Computed values

compound	space group	system	method	remark	result
monoclinic hafnium(IV) oxide	-	Ag$_\text{Hf}$, net spin 0 μB at charge +1 and 1 μB at charge 0	HSE06	one charge is never the lowest (negative U)	mass-weighted displacement ΔQ between the charge states (+1/0) 4.20 amu^½ Å; largest displacement of an atom between the charge states (+1/0) 0.62 Å
gallium mononitride	-	Rh$_\text{Ga}$, net spin 2 μB at charge 0 and 3 μB at charge -1	HISS	-	mass-weighted displacement ΔQ between the charge states (0/-1) 1.45 amu^½ Å; largest displacement of an atom between the charge states (0/-1) 0.21 Å
beta-trisilicon tetranitride	-	S$_\text{N}$, on the N site with 3 Si neighbours at a mean 1.74 Å, net spin 0 μB at charge -1 and 1 μB at charge -2, in a metastable form at charge -1	r2SCAN	it has rearranged away from the named sites; one charge is never the lowest (negative U)	mass-weighted displacement ΔQ between the charge states (-1/-2) 3.75 amu^½ Å; largest displacement of an atom between the charge states (-1/-2) 0.49 Å
elemental silicon	-	Rh$_\text{i}$, net spin 1 μB at charge 0 and 0 μB at charge -1	r2SCAN	-	mass-weighted displacement ΔQ between the charge states (0/-1) 3.21 amu^½ Å; largest displacement of an atom between the charge states (0/-1) 0.29 Å
4H-SiC	P63mc	vanadium (V, which isn't a vacancy) on Si's site, on the quasi-cubic site of Si, net spin 1 μB at charge 0 and 2 μB at charge -1	HISS	-	mass-weighted displacement ΔQ between the charge states (0/-1) 0.64 amu^½ Å; largest displacement of an atom between the charge states (0/-1) 0.07 Å
alpha-quartz SiO2	P3221	interstitial O, net spin 0 μB at charge 0 and 1 μB at charge -1	r2SCAN	-	mass-weighted displacement ΔQ between the charge states (0/-1) 5.54 amu^½ Å; largest displacement of an atom between the charge states (0/-1) 0.59 Å